Formula & Symmetry & Case & Method & Remark & Substitution energy [eV] \\
\hline
L12 TaRh$_{3}$ & - & Pb$_{\mathrm{Rh}}$ center, site fraction 1/24 & PBEsol & - & 1.94 \\
orthorhombic CaPtSb (calcium platinum antimonide) & Pnma & Bi$_{\mathrm{Sb}}$ center, site fraction 1/8 & vdW-DF & doubtful: it includes the strain energy of another functional's geometry & 0.58 \\